Simulation summary

Within r²SCAN, Ag₄Zn₂Ga intermetallic (#65) is found to have a N(E) within ~0.2 eV of EF of 0.305 states/eV per atom.
Cu₂In intermetallic (#63) was studied in GGA-PBEsol, where its N(E) within ~0.2 eV of EF equals 0.278 states/eV per atom, its free-carrier plasma energy averaged over all directions equals 7.811 eV and its direction-averaged ρλ equals 9.254 10⁻¹⁶ Ω m².
barium tantalum phosphide (BaTa₂P₂) (#139) was studied in LDA, where its N(E) within ~0.2 eV of EF equals 0.403 states/eV per atom.
Within r²SCAN+SOC, InZn₂ intermetallic (#139) is found to have a N(E) within ~0.2 eV of EF of 0.281 states/eV per atom.
Within r²SCAN, CaLaRu₂Sn₂ intermetallic (#99) (under biaxial strain of +4.5% in the (001) plane, other dimensions fixed) is found to have a N(E) within ~0.2 eV of EF of 0.557 states/eV per atom, an elastic strain energy of 58.09 meV atom⁻¹ and an average in-plane stress (tensile positive) of 7.712 GPa.
Ag₂La₃In intermetallic (#123) was studied in r²SCAN+rVV10 (remark: doubtful: the average over energy may be far from the value at the Fermi level itself, and can even change the other way), where its N(E) within ~0.2 eV of EF equals 0.982 states/eV per atom.
Within mBEEF, hafnium copper germanide (HfCuGe) (#194) is found to have a N(E) within ~0.2 eV of EF of 0.313 states/eV per atom.
Within HSE, RuIrNiAl3 (P4mm) is found to have a N(E) within ~0.2 eV of EF of 0.189 states/eV per atom.
Within LDA, Sc₃ZnAl₂ intermetallic (#123) (-1.5% (110) biaxial strain) is found to have a N(E) within ~0.2 eV of EF of 0.590 states/eV per atom, an elastic strain energy of 5.321 meV atom⁻¹ and an average in-plane stress (tensile positive) of -3.290 GPa.
Within WC, ZrTiTa2Mo6 (Amm2) is found to have a N(E) within ~0.2 eV of EF of 0.868 states/eV per atom.
AgAu₂Al intermetallic (#8) (at the lattice parameters of MgAu₂Al) was studied in r²SCAN+SOC, where its N(E) within ~0.2 eV of EF equals 0.293 states/eV per atom and its Fermi-surface average of vF equals 9.975 10⁵ m/s.
Ag₃ZnIn₂ intermetallic (#123) was studied in HSE, where its N(E) within ~0.2 eV of EF equals 0.274 states/eV per atom.
AgCu₅ intermetallic (#123) (-1.5% [110] uniaxial strain) was studied in r²SCAN+SOC, where its N(E) within ~0.2 eV of EF equals 0.286 states/eV per atom.
Sc2ZrN3 (Immm) (-1.5% uniaxial strain along [010], other dimensions held) was studied in LAK, where its N(E) within ~0.2 eV of EF equals 0.182 states/eV per atom.
Within r²SCAN, TiIrAgCu intermetallic (#216) is found to have a N(E) within ~0.2 eV of EF of 0.619 states/eV per atom and a Fermi-surface average of vF of 4.222 10⁵ m/s.
Within HSE, Ag (#225) (-1.5% (111) biaxial strain) is found to have a N(E) within ~0.2 eV of EF of 0.229 states/eV per atom and a Fermi-surface average of vF of 16.32 10⁵ m/s.
Within GGA-PBEsol, RuB (P-6m2) (-2% biaxial strain in the (10-10) plane) is found to have a N(E) within ~0.2 eV of EF of 0.290 states/eV per atom, a Fermi-surface average of vF of 6.505 10⁵ m/s, an elastic strain energy of 18.62 meV atom⁻¹ and an average in-plane stress (tensile positive) of -15.34 GPa.
RuIn₂ intermetallic (#70) (at p = 3 GPa) was studied in HSE, where its N(E) within ~0.2 eV of EF equals 0.083 states/eV per atom.
manganese boride (Mn₂B) (#140) (+2% (100) biaxial strain) was studied in AM05, where its N(E) within ~0.2 eV of EF equals 0.870 states/eV per atom, its elastic strain energy equals 12.06 meV atom⁻¹ and its average in-plane stress (tensile positive) equals 11.32 GPa.
magnesium zirconium nitride (MgZr₃N) (#221) (at the lattice parameters of MgTi₃N) was studied in vdW-DF, where its N(E) within ~0.2 eV of EF equals 0.378 states/eV per atom.
AgCuIn₂ intermetallic (#38) was studied in r²SCAN+SOC, where its N(E) within ~0.2 eV of EF equals 0.278 states/eV per atom.
PtCoO2 (R-3m) (at 5 GPa) was studied in LAK, where its N(E) within ~0.2 eV of EF equals 0.112 states/eV per atom.
Within LDA, Sr2Al3Zn (R-3m) is found to have a N(E) within ~0.2 eV of EF of 0.571 states/eV per atom.
Within LDA, titanium oxide (Ti₄O) (#221) (at the lattice parameters of Zr₄O) is found to have a N(E) within ~0.2 eV of EF of 1.094 states/eV per atom.